Computed values

compound & symmetry & theory & Curie–Weiss temperature Θ$_{CW}$ from exchange parameters fitted to magnetic orderings [K] & mean-field Néel temperature T_N from energy mapping [K] \\
\hline
CoF$_{6}$K$_{2}$Pd & P4/mmm & r2SCAN+U fit to orders & -475 & 1126 \\